Calculated properties

M-phase (P21/c) HfO2 (-111) film with 6 layers of metal ions and vacuum on both sides, bare, defects per 44 Å²: 2 Nd on Hf and 1 V_O, dopant position: cation layer 2 (surface = 1) | r2SCAN on r2SCAN+rVV10 geometries (remark: not checked against measurements; includes a move of the O vacancy to the surface) | solution energy (taking up hexagonal Nd2O3 and giving off monoclinic HfO2) 0.564 eV per Nd | change on doping in the vacuum-level step (face near the dopants minus far face) -0.10 eV